Simulation summary

* Ta$_2$V$_2$C$_3$ (space group C2/m), (001) surface plane, slab thickness = 14.9 Å: HSE06 work function φ 3.63 eV
* CaScZnGa, (110) film, around 7 Å in thickness: PBEsol DOS within ~0.2 eV of E$_F$ 0.645 states/eV per atom
* Ga$_2$AlBAs$_4$ (space group R3m), (11$\bar{2}$0) surface plane, slab thickness = 5.8 Å: HSE06 theoretical E$_g$ 0.73 eV
* Nb2MoGa2 (space group P4/mbm): r2SCAN ΔH$_f$ -0.34 eV per atom
* Y$_4$ZnAl$_3$ (space group P4/mmm), (110) surface plane, slab thickness = 12.4 Å: LDA DOS within ~0.2 eV of E$_F$ 0.684 states/eV per atom
* Mo3Re2S10 (space group Cm), sheet, 2 layers: BEEF-vdW electron affinity 4.63 eV
* Cu2C3S3 (space group P-1), Pt substituting for S (site 2 of 3), 1 in 12: HSE06 DOS within ~0.4 eV of E$_F$ 0.149 states/eV per atom
* BiMnSe$_3$ (space group P2$_1$/m), (010) surface plane, slab thickness = 7.3 Å: MS1 work function φ 4.50 eV
* ordered AgInSe$_{0.5}$Te$_{1.5}$ (space group C2), tin atom occupying an indium lattice site (Sn$_{\mathrm{In}}$), 1 of 8 replaced: HSE06 theoretical largest spacing between adjacent energy levels near the Fermi level 0.488 eV, theoretical occupied-unoccupied gap 0.000 eV
* Sc$_5$ZrP$_6$ (space group C2/m): r2SCAN atomic volume 18.7 Å^3/atom
* Hf$_2$Al$_2$Si$_2$C$_5$ (space group R3m), neutral antisite silicon on the aluminum sublattice (Si$_{\mathrm{Al}}$) (3-fold site), 44-site supercell: r2SCAN+SOC DOS within ~0.4 eV of E$_F$ 0.172 states/eV per atom
* ZrSnS4 (space group P21), (100) surface, 6.2 Å film: r2SCAN ionization potential 6.95 eV
* cupric sulfate, sheet: r2SCAN+D3(BJ)-ATM largest single-site spin moment (m$_{max}$) 0.670 μB
* ordered Hf$_{0.8}$Zr$_{0.2}$S$_{1.6}$Te$_{0.4}$ (space group C2/m), sheet, 1L nanosheet: vdW-DF2 electron affinity 5.09 eV
* 3R-copper aluminum dioxide, rhodium atom occupying an aluminum lattice site (Rh$_{\mathrm{Al}}$), 1 of 7 replaced: DD-RSH-CAM theoretical largest spacing between adjacent energy levels near the Fermi level 4.433 eV, theoretical occupied-unoccupied gap 4.433 eV
* Y2NO (space group R-3m), Cl substituting for N, 1 in 7: r2SCAN+D3(BJ)-ATM substitution energy E$_{sub}$ 2.90 eV
* Se5S3 (space group P1): r2SCAN+D3(BJ) ΔH$_f$ 0.06 eV per atom
* CaPd$_4$In$_2$, (100) film, roughly 8 angstroms thick, using the ordered phase's crystallographic axes, outermost indium atoms replaced by lead: EV93 work function φ 3.65 eV
* Al2AsSb (space group Cm), neutral Al vacancy (next to 1 Al, 2 As and 4 Sb), 32-atom cell, from the pure elements: OFR2 (remark: doubtful: it includes the strain energy of another functional's geometry) defect formation enthalpy ΔH$_f$ 0.68 eV
* ordered Hf$_{3.5}$Zr$_{0.5}$N$_3$ (space group Pm), neutral interstitial oxygen atom (O$_{\mathrm{i}}$), 28-site supercell: PBEsol DOS within ~0.4 eV of E$_F$ 0.334 states/eV per atom
* VPt$_2$Se$_4$Te$_2$ (space group C2/m), neutral interstitial copper atom (Cu$_{\mathrm{i}}$), pure-element reservoirs, 27-atom supercell: PET-OMat-S (machine-learned potential) (remark: doubtful: it includes the strain energy of another functional's geometry) defect formation enthalpy ΔH$_f$ 0.63 eV
* ordered ScOCl$_{0.5}$Br$_{0.5}$ (space group Pmm2), sheet, 2-layer-thick film: LDA (remark: doubtful) ionization potential 7.60 eV
* Nb$_5$S$_2$ (space group P$\bar{1}$), neutral interstitial carbon atom (C$_{\mathrm{i}}$), 28-site supercell: TASK DOS within ~0.4 eV of E$_F$ 0.614 states/eV per atom
* Fe$_3$Sn$_7$ (space group Im$\bar{3}$m), neutral interstitial carbon atom (C$_{\mathrm{i}}$), 40-site supercell: r2SCAN largest displacement of a host atom 0.321 Å
* Ti2CoGa3 (space group P63/mmc), (10-10) surface, 8.7 Å film: PET-OMat-S (machine-learned potential) surface formation energy 1.30 J/m2
* NaAgN2O4 (space group Fdd2), (100) surface, 7.7 Å film: PBEsol electron affinity 3.54 eV
* YCo$_2$P$_2$ (space group P4/nmm), zinc atom occupying a cobalt lattice site (Zn$_{\mathrm{Co}}$) (4-fold site), 1 of 16 replaced: PBEsol (remark: doubtful) net spin magnetic moment per cell 2.63 μB
* PbTe$_2$ (space group Pnnm), (001) surface plane, slab thickness = 11.8 Å: PBEsol electron affinity 4.22 eV
* NiAs-type TiSe (space group P63/mmc), Cr substituting for Ti, 1 in 18: r2SCAN+rVV10 spin polarisation in the vicinity of the Fermi level 2.48 %, net spin magnetic moment per cell 1.012 μB, largest single-site spin moment (m$_{max}$) 3.744 μB
* LiLuNiSn (space group F-43m), neutral O interstitial, 32-atom cell: r2SCAN largest displacement of a host atom 0.305 Å
* NaNpCO5 (space group Pmn21), neutral O vacancy (site 1 of 4), 32-atom cell: r2SCAN0 theoretical occupied-unoccupied gap 4.901 eV, net spin magnetic moment per cell 8 μB, largest single-site spin moment (m$_{max}$) 2.174 μB
* V$_4$Cr$_3$ (space group Cm), (010) surface plane, slab thickness = 5.8 Å: r2SCAN DOS within ~0.2 eV of E$_F$ 1.347 states/eV per atom